When SrBi4Ta2O11Te (Pmc21, orthorhombic) is calculated with r2SCAN, the volume per atom is 15.6 Å³ per atom. We ran r²SCAN+rVV10 on TlBaGaTe5 (I4/mcm) and found that its volume per atom is 33.4 Å³ per atom. We ran r2SCAN on Re2Al3Si (P4mm) and found that its theoretical band-gap energy is 0.00 eV. When the (01-15) face of (As2)(S6)2(As4O6)2 (R-3m, rhombohedral) is calculated with r²SCAN+rVV10, the ionization energy is 6.17 eV. We ran r²SCAN+rVV10 on PbReO3F3 (R3, rhombohedral) and found that its ΔH_f is -2.17 eV/atom. When CdZnSn2Sb4 (I-4) is calculated with r2SCAN, the λ (r2SCAN, electron doping of 0.1 e/atom) is 2.00, the logarithmic moment ω_log of the r2SCAN Eliashberg spectral function at a doping level of 0.1 e⁻/atom is 2.6 meV, the T_c (anisotropic, r2SCAN, 0.1 e⁻/atom doping) is 5.8 K and the r2SCAN-calculated critical temperature for superconductivity at an electron doping level of 0.1 per atom is 5.6 K. We ran r²SCAN with the coupling to phonons on YNiBe2 (R-3m, rhombohedral) (spin-orbit: if heavy) and found that its linear specific heat coefficient γ_el (r2SCAN, incl. any SOC correction) is 6.44 mJ/(mol K²). When chalcopyrite ZnSiAs2 is calculated with G₀W₀@r²SCAN, with spin-orbit coupling where it matters, averaged at 300 K, over all directions, the average effective mass of holes in one-shot GW is 0.36 m_0. We ran phonons at Γ and the response to a field (r²SCAN+rVV10) on PtGeTe (Pca21, orthorhombic) (temperature: 600, bands: hse06, carriers: holes, doping: 19) and found that its ε_static as supplied to AMSET is 31.0 and its effective polar-mode energy E_po is 24 meV. When the (21-30) face of BaHfSe3 (P63/mmc, hexagonal) is calculated with r²SCAN+rVV10 (remark: perhaps lowered by a distortion), the surface energy is 0.42 J/m². We ran r2SCAN on KRuH3 (P63/mmc, hexagonal) and found that its volume per atom is 13.8 Å³ per atom. We ran r²SCAN+rVV10 on TlAgBi2SnSe2S3 (R3m, rhombohedral) and found that its theoretical band-gap energy is 0.35 eV. We ran isotropic Eliashberg theory in r²SCAN on ScZrN2 (R-3m, rhombohedral) (spin-orbit: if heavy) and found that its T_c (iso. Eliashberg, r2SCAN, incl. any SOC correction) is 4.3 K. When Au3Cd2In (P2/c, monoclinic) is calculated with r2SCAN, the density is 13.45 g cm⁻³, the E_coh is 2.66 eV/atom and the DOS at the Fermi level is 0.263 per eV per atom. When the (110) face of Ag2NOF7 (C2, monoclinic) is calculated with r²SCAN+rVV10, the surface energy is 0.20 J/m². When the (107) face of Sr3Pd2Cu4As6 (I-4m2, tetragonal) is calculated with r2SCAN, the surface energy is 0.61 J/m². We ran r²SCAN, with independent particles on ErScNb2Ru4 (P4/mmm, tetragonal) and found that its k_film(365 nm) is 3.39 and its 365 nm refractive index (RI) of the film is 3.76. When KTiTaO5 (Pnma, orthorhombic) is calculated with r2SCAN, the density is 5.13 g cm⁻³, the E_hull (compound itself excluded from the hull) is 20 meV atom⁻¹ and the E_coh is 6.52 eV/atom. We ran r2SCAN on gamma-Ca2GeO4 and found that its highest directional κ_L at 300 K (r2SCAN) is 8.07 W m⁻¹ K⁻¹. When AsS2 (P-3m1, trigonal) (spin-orbit: if heavy) is calculated with r²SCAN with the coupling to phonons, the linear specific heat coefficient γ_el (r2SCAN, incl. any SOC correction) is 6.30 mJ/(mol K²). We ran a thermal average over PBEsol's bands (fitted to HSE06's) on GeSi7C8 (C2) and found that its n-type conductivity effective mass from HSE06 bands is 0.298 m_0 and its valence-band conductivity effective mass based on HSE06 bands is 0.653 m_0. When NaCoGe2O6 (C2/m, monoclinic) is calculated with r2SCAN, the ΔH_f is -1.75 eV/atom. We ran Boltzmann equation in r²SCAN+U on Ni3MnO4 (Cmmm, orthorhombic) (temperature: 300) and found that its average phonon linewidth-to-frequency ratio at 300 K from the Boltzmann transport equation with r2SCAN+U is 1.90 % and its κ_C/(κ_P + κ_C) at T = 300 K (r2SCAN+U phonon BTE) is 2.00 %. When Al6Si6B7N7Se6 (P3) is calculated with r²SCAN+rVV10, the ΔH_f is -0.93 eV/atom.